Q: What does RPBE give for the (112) facet of tetragonal AgLaSi (#109) (remark: on the Si side of (112), nearest to Si)?
A: The dissociation barrier of adsorbed N2 (RPBE) is 0.62 eV and the RPBE dissociative adsorption energy of N2 (adjacent fragments) is -1.24 eV.

Task: estimate the RPBE result for the (110) facet of cubic IrEuP (#198).
Answer: dissociation barrier of adsorbed N2 (RPBE) 2.86 eV, Ea(N2(g) dissociative adsorption, RPBE) 2.15 eV, RPBE dissociative adsorption energy of N2 (adjacent fragments) 0.76 eV, RPBE transition-state energy for N2 dissociation 2.15 eV and non-dissociative N2 adsorption energy with the RPBE functional -0.70 eV

Q: What does RPBE give for the (100) facet of antiperovskite SnY3C (remark: on the Y2C side of (100), nearest to Y)?
A: The dissociation barrier of adsorbed N2 (RPBE) is 2.15 eV.

Q: What does RPBE give for the (010) facet of orthorhombic RhNi7Ce2P (#38)?
A: The dissociation barrier of adsorbed N2 (RPBE) is 1.20 eV, the Ea(N2(g) dissociative adsorption, RPBE) is 0.06 eV, the RPBE dissociative adsorption energy of N2 (adjacent fragments) is -0.85 eV, the RPBE transition-state energy for N2 dissociation is 0.06 eV and the non-dissociative N2 adsorption energy with the RPBE functional is -1.13 eV.

Task: estimate the RPBE result for the (11-21) facet of trigonal Pt2EuLiP2 (#164).
Answer: dissociation barrier of adsorbed N2 (RPBE) 2.54 eV, Ea(N2(g) dissociative adsorption, RPBE) 2.37 eV, RPBE dissociative adsorption energy of N2 (adjacent fragments) 0.20 eV, RPBE transition-state energy for N2 dissociation 2.37 eV and non-dissociative N2 adsorption energy with the RPBE functional -0.17 eV

Q: What does RPBE give for the (001) facet of orthorhombic Fe4SrKP4 (#65)?
A: The dissociation barrier of adsorbed N2 (RPBE) is 1.83 eV, the Ea(N2(g) dissociative adsorption, RPBE) is 0.92 eV, the RPBE dissociative adsorption energy of N2 (adjacent fragments) is -0.91 eV, the RPBE transition-state energy for N2 dissociation is 0.92 eV and the non-dissociative N2 adsorption energy with the RPBE functional is -0.91 eV.

Q: What does RPBE give for the (001) surface of Nd4Ru3OsSi4 (P-4m2)?
A: The dissociation barrier of adsorbed N2 (RPBE) is 1.15 eV, the Ea(N2(g) dissociative adsorption, RPBE) is 0.90 eV, the RPBE dissociative adsorption energy of N2 (adjacent fragments) is 0.14 eV, the RPBE transition-state energy for N2 dissociation is 0.90 eV and the non-dissociative N2 adsorption energy with the RPBE functional is -0.25 eV.

Q: What does RPBE give for the (101) facet of orthorhombic SnRuPr (#62) (remark: on (101), nearest to Ru)?
A: The dissociation barrier of adsorbed N2 (RPBE) is 1.84 eV, the Ea(N2(g) dissociative adsorption, RPBE) is 1.00 eV, the RPBE dissociative adsorption energy of N2 (adjacent fragments) is 0.29 eV and the RPBE transition-state energy for N2 dissociation is 1.00 eV.